Simulation summary

Task: estimate the DD-PBE0 on HSE06 geometries result for N replacing O in m-HfO₂ (S = 1/2 center of charge +2 and roughly C1 symmetry, on the O site coordinated by 3 Hf at 2.08 Å on average).
Answer: total hafnium spin population 0.01 electrons, total nitrogen spin population 0.78 electrons and total oxygen spin population 0.21 electrons